DFT results

crystal & space group & system & method & remark & result \\
\hline
LaBiO$_4$ & C2/c, #15 & p-type carriers & HSE06 + SOC & - & Seebeck coefficient α for a doping density of 1e+18/cm³ at 900 K 883 uV/K; Seebeck coefficient α for a doping density of 1e+19/cm³ at 900 K 685 uV/K; Seebeck coefficient α for a doping density of 1e+20/cm³ at 900 K 487 uV/K; Seebeck coefficient α for a doping density of 1e+21/cm³ at 900 K 291 uV/K \\
zircon-type lutetium orthovanadate & - & p-type carriers & HSE06 + SOC & - & Seebeck coefficient α for a doping density of 1e+18/cm³ at 900 K 873 uV/K; Seebeck coefficient α for a doping density of 1e+19/cm³ at 900 K 674 uV/K; Seebeck coefficient α for a doping density of 1e+20/cm³ at 900 K 476 uV/K; Seebeck coefficient α for a doping density of 1e+21/cm³ at 900 K 282 uV/K \\
MgScO(BO3) & Pnma & electrons & HSE06 + SOC & - & Seebeck coefficient α for a doping density of 1e+18/cm³ at 900 K -729 uV/K; Seebeck coefficient α for a doping density of 1e+19/cm³ at 900 K -530 uV/K; Seebeck coefficient α for a doping density of 1e+20/cm³ at 900 K -332 uV/K; Seebeck coefficient α for a doping density of 1e+21/cm³ at 900 K -136 uV/K \\
WAl$_5$ & P6$_3$22, #182 & p-type carriers & HSE06 + SOC & - & Seebeck coefficient α for a doping density of 1e+18/cm³ at 900 K -1 uV/K; Seebeck coefficient α for a doping density of 1e+19/cm³ at 900 K -1 uV/K; Seebeck coefficient α for a doping density of 1e+20/cm³ at 900 K -1 uV/K; Seebeck coefficient α for a doping density of 1e+21/cm³ at 900 K -1 uV/K \\
Bi$_2$Te$_3$ (bismuth(III) telluride) & C2/m, #12 & p-type carriers & HSE06 + SOC & - & Seebeck coefficient α for a doping density of 1e+19/cm³ at 900 K -9 uV/K \\
Zn$_3$BeTe$_4$ & I$\bar{4}$2m, #121 & conduction-band electrons & HSE06 + SOC & - & Seebeck coefficient α for a doping density of 1e+18/cm³ at 900 K -701 uV/K; Seebeck coefficient α for a doping density of 1e+19/cm³ at 900 K -504 uV/K; Seebeck coefficient α for a doping density of 1e+20/cm³ at 900 K -312 uV/K; Seebeck coefficient α for a doping density of 1e+21/cm³ at 900 K -148 uV/K \\
BaCuAs & P6$_3$/mmc, #194 & p-type carriers & r²SCAN + SOC & The undoped crystal's own electrons and holes change the coefficient by 10 μV/K or more up to 10²⁰ per cm³ at 300 K, up to 10²⁰ at 600 K and up to 10²⁰ at 900 K, and the second set's often at heavier doping and lower temperature too. Those values, of which some even have their sign reversed, hang on the overlap, and on giving electrons and holes the same relaxation time. r2SCAN can close a real gap. HSE06 gives these bands a gap of 0.10 eV & Seebeck coefficient α for a doping density of 1e+18/cm³ at 900 K 9 uV/K \\
Sn5TeS4 & C2/m & holes & r²SCAN + SOC & The undoped crystal's own electrons and holes change the coefficient by 10 μV/K or more up to 10¹⁹ per cm³ at 300 K, up to 10¹⁹ at 600 K and up to 10²⁰ at 900 K, and the second set's often at heavier doping and lower temperature too. Those values hang on the gap, and on giving electrons and holes the same relaxation time. r2SCAN can close a real gap. HSE06 gives these bands no gap & Seebeck coefficient α for a doping density of 1e+18/cm³ at 900 K 9 uV/K \\
AgCuIn$_2$Se$_4$ & I$\bar{4}$, #82 & p-type carriers & HSE06 + SOC & - & Seebeck coefficient α for a doping density of 1e+18/cm³ at 900 K 410 uV/K; Seebeck coefficient α for a doping density of 1e+19/cm³ at 900 K 490 uV/K; Seebeck coefficient α for a doping density of 1e+20/cm³ at 900 K 302 uV/K; Seebeck coefficient α for a doping density of 1e+21/cm³ at 900 K 141 uV/K \\
Ta2NiSe7 & C2/m & electrons & r²SCAN + SOC & The undoped crystal's own electrons and holes change the coefficient by 10 μV/K or more up to 10²⁰ per cm³ at 300 K, up to 10²⁰ at 600 K and up to 10²¹ at 900 K, and the second set's often at heavier doping and lower temperature too. Those values, of which some even have their sign reversed, hang on the overlap, and on giving electrons and holes the same relaxation time. r2SCAN can close a real gap. HSE06 gives these bands no gap & Seebeck coefficient α for a doping density of 1e+18/cm³ at 900 K 6 uV/K; Seebeck coefficient α for a doping density of 1e+19/cm³ at 900 K 5 uV/K; Seebeck coefficient α for a doping density of 1e+20/cm³ at 900 K 0 uV/K \\
AlPSe4 & P-42c & electrons & HSE06 + SOC & - & Seebeck coefficient α for a doping density of 1e+18/cm³ at 900 K -615 uV/K; Seebeck coefficient α for a doping density of 1e+19/cm³ at 900 K -417 uV/K; Seebeck coefficient α for a doping density of 1e+20/cm³ at 900 K -226 uV/K; Seebeck coefficient α for a doping density of 1e+21/cm³ at 900 K -73 uV/K \\
2H beta-gallium(II) selenide & - & p-type carriers & HSE06 + SOC & - & Seebeck coefficient α for a doping density of 1e+21/cm³ at 900 K 58 uV/K \\
PdSO$_3$ (palladium sulfite) & P2$_1$/m, #11 & p-type carriers & HSE06 + SOC & - & Seebeck coefficient α for a doping density of 1e+18/cm³ at 900 K 748 uV/K; Seebeck coefficient α for a doping density of 1e+19/cm³ at 900 K 550 uV/K; Seebeck coefficient α for a doping density of 1e+20/cm³ at 900 K 353 uV/K; Seebeck coefficient α for a doping density of 1e+21/cm³ at 900 K 169 uV/K \\
Li$_8$Pb$_3$ & R$\bar{3}$m, #166 & conduction-band electrons & HSE06 + SOC & - & Seebeck coefficient α for a doping density of 1e+20/cm³ at 900 K 5 uV/K \\
Cu2CdSiS4 & I-42m & holes & HSE06 + SOC & - & Seebeck coefficient α for a doping density of 1e+18/cm³ at 900 K 800 uV/K; Seebeck coefficient α for a doping density of 1e+19/cm³ at 900 K 602 uV/K; Seebeck coefficient α for a doping density of 1e+20/cm³ at 900 K 404 uV/K; Seebeck coefficient α for a doping density of 1e+21/cm³ at 900 K 216 uV/K \\
BaCuSb & P6$_3$/mmc, #194 & p-type carriers & r²SCAN + SOC & The undoped crystal's own electrons and holes change the coefficient by 10 μV/K or more up to 10²⁰ per cm³ at 300 K, up to 10²⁰ at 600 K and up to 10²⁰ at 900 K, and the second set's often at heavier doping and lower temperature too. Those values, of which some even have their sign reversed, hang on the overlap, and on giving electrons and holes the same relaxation time. r2SCAN can close a real gap. HSE06 gives these bands no gap & Seebeck coefficient α for a doping density of 1e+18/cm³ at 900 K 3 uV/K \\
CsCl-type cesium bromide & - & conduction-band electrons & HSE06 + SOC & - & Seebeck coefficient α for a doping density of 1e+18/cm³ at 900 K -529 uV/K; Seebeck coefficient α for a doping density of 1e+19/cm³ at 900 K -337 uV/K; Seebeck coefficient α for a doping density of 1e+20/cm³ at 900 K -184 uV/K \\
Ba$_3$Mg$_2$Sb$_4$ & C2/m, #12 & p-type carriers & r²SCAN + SOC & The undoped crystal's own electrons and holes change the coefficient by 10 μV/K or more up to 10²⁰ per cm³ at 300 K, up to 10²⁰ at 600 K and up to 10²⁰ at 900 K, and the second set's often at heavier doping and lower temperature too. Those values, of which some even have their sign reversed, hang on the overlap, and on giving electrons and holes the same relaxation time. r2SCAN can close a real gap. HSE06 gives these bands no gap & Seebeck coefficient α for a doping density of 1e+20/cm³ at 900 K -4 uV/K \\
Zr$_3$AlC$_2$ MAX phase & - & conduction-band electrons & HSE06 + SOC & - & Seebeck coefficient α for a doping density of 1e+18/cm³ at 900 K 13 uV/K; Seebeck coefficient α for a doping density of 1e+19/cm³ at 900 K 13 uV/K; Seebeck coefficient α for a doping density of 1e+20/cm³ at 900 K 13 uV/K \\
BiInO$_4$ & P2/c, #13 & p-type carriers & HSE06 + SOC & - & Seebeck coefficient α for a doping density of 1e+18/cm³ at 900 K 410 uV/K; Seebeck coefficient α for a doping density of 1e+19/cm³ at 900 K 687 uV/K; Seebeck coefficient α for a doping density of 1e+20/cm³ at 900 K 496 uV/K; Seebeck coefficient α for a doping density of 1e+21/cm³ at 900 K 299 uV/K \\
15R-zinc sulphide & - & p-type carriers & HSE06 + SOC & - & Seebeck coefficient α for a doping density of 1e+20/cm³ at 900 K 324 uV/K \\
LiH$_2$AsO$_4$ (lithium dihydrogen arsenate) & Pna2$_1$, #33 & p-type carriers & HSE06 + SOC & The holes are so heavy that they may hop rather than move in bands, which the calculation assumes & Seebeck coefficient α for a doping density of 1e+18/cm³ at 900 K 889 uV/K; Seebeck coefficient α for a doping density of 1e+19/cm³ at 900 K 690 uV/K; Seebeck coefficient α for a doping density of 1e+20/cm³ at 900 K 492 uV/K; Seebeck coefficient α for a doping density of 1e+21/cm³ at 900 K 293 uV/K \\
Bi2Sb2Te3Se3 & R3m & holes & r²SCAN + SOC & The undoped crystal's own electrons and holes change the coefficient by 10 μV/K or more up to 10¹⁹ per cm³ at 300 K, up to 10²⁰ at 600 K and up to 10²⁰ at 900 K, and the second set's often at heavier doping and lower temperature too. Those values hang on the gap, and on giving electrons and holes the same relaxation time. r2SCAN usually makes a gap too narrow. HSE06 gives these bands a gap of 0.06 eV & Seebeck coefficient α for a doping density of 1e+18/cm³ at 900 K 36 uV/K; Seebeck coefficient α for a doping density of 1e+19/cm³ at 900 K 56 uV/K \\
SrSnP & P4/nmm, #129 & p-type carriers & HSE06 + SOC & - & Seebeck coefficient α for a doping density of 1e+18/cm³ at 900 K -7 uV/K; Seebeck coefficient α for a doping density of 1e+19/cm³ at 900 K -7 uV/K; Seebeck coefficient α for a doping density of 1e+20/cm³ at 900 K -7 uV/K \\
RbBrO$_3$ (rubidium bromate) & R3m, #160 & p-type carriers & HSE06 + SOC & - & Seebeck coefficient α for a doping density of 1e+18/cm³ at 900 K 749 uV/K; Seebeck coefficient α for a doping density of 1e+19/cm³ at 900 K 551 uV/K; Seebeck coefficient α for a doping density of 1e+20/cm³ at 900 K 355 uV/K; Seebeck coefficient α for a doping density of 1e+21/cm³ at 900 K 174 uV/K \\
LaRhTeO$_6$ & P$\bar{3}$1c, #163 & conduction-band electrons & HSE06 + SOC & - & Seebeck coefficient α for a doping density of 1e+18/cm³ at 900 K -820 uV/K; Seebeck coefficient α for a doping density of 1e+19/cm³ at 900 K -622 uV/K; Seebeck coefficient α for a doping density of 1e+20/cm³ at 900 K -424 uV/K; Seebeck coefficient α for a doping density of 1e+21/cm³ at 900 K -224 uV/K \\
orthorhombic BiBO & - & conduction-band electrons & r²SCAN + SOC & - & Seebeck coefficient α for a doping density of 1e+18/cm³ at 900 K -728 uV/K; Seebeck coefficient α for a doping density of 1e+19/cm³ at 900 K -529 uV/K; Seebeck coefficient α for a doping density of 1e+20/cm³ at 900 K -332 uV/K; Seebeck coefficient α for a doping density of 1e+21/cm³ at 900 K -147 uV/K \\
BiTa$_7$O$_{19}$ & P$\bar{6}$c2, #188 & p-type carriers & r²SCAN + SOC & - & Seebeck coefficient α for a doping density of 1e+18/cm³ at 900 K 790 uV/K; Seebeck coefficient α for a doping density of 1e+19/cm³ at 900 K 591 uV/K; Seebeck coefficient α for a doping density of 1e+20/cm³ at 900 K 393 uV/K; Seebeck coefficient α for a doping density of 1e+21/cm³ at 900 K 196 uV/K \\
SiC (silicon carbide) & P3m1, #156 & p-type carriers & r²SCAN + SOC & - & Seebeck coefficient α for a doping density of 1e+19/cm³ at 900 K 544 uV/K; Seebeck coefficient α for a doping density of 1e+20/cm³ at 900 K 347 uV/K \\
trigonal GST-225 & - & p-type carriers & r²SCAN + SOC & The undoped crystal's own electrons and holes change the coefficient by 10 μV/K or more up to 10¹⁹ per cm³ at 300 K, up to 10²⁰ at 600 K and up to 10²⁰ at 900 K, and the second set's often at heavier doping and lower temperature too. Those values, of which some even have their sign reversed, hang on the gap, and on giving electrons and holes the same relaxation time. r2SCAN usually makes a gap too narrow & Seebeck coefficient α for a doping density of 1e+18/cm³ at 900 K -9 uV/K; Seebeck coefficient α for a doping density of 1e+19/cm³ at 900 K -4 uV/K; Seebeck coefficient α for a doping density of 1e+21/cm³ at 900 K 47 uV/K \\
Na5MoO4N & Cmcm & holes & HSE06 + SOC & The holes are so heavy that they may hop rather than move in bands, which the calculation assumes & Seebeck coefficient α for a doping density of 1e+18/cm³ at 900 K 924 uV/K; Seebeck coefficient α for a doping density of 1e+19/cm³ at 900 K 726 uV/K; Seebeck coefficient α for a doping density of 1e+20/cm³ at 900 K 528 uV/K; Seebeck coefficient α for a doping density of 1e+21/cm³ at 900 K 330 uV/K \\
Ba$_3$Sr$_3$Sb$_2$N$_2$ & P6$_3$/mmc, #194 & p-type carriers & r²SCAN + SOC & The undoped crystal's own electrons and holes change the coefficient by 10 μV/K or more up to 10¹⁸ per cm³ at 900 K, and the second set's often at heavier doping and lower temperature too. Those values hang on the gap, and on giving electrons and holes the same relaxation time. r2SCAN usually makes a gap too narrow. HSE06 gives these bands a gap of 1.25 eV & Seebeck coefficient α for a doping density of 1e+21/cm³ at 900 K 94 uV/K \\